First-principles data

At the optB88-vdW//rev-vdW-DF2 level, CH3C(C)CHC(CH3)CHO* → CH3C(C)CC(CH3)CHO* + H* on Ru(10-11) (remark: the same calculation in rev-vdW-DF2 missed its lab check) shows an activation energy from the adsorbed reactant of 0.74 eV.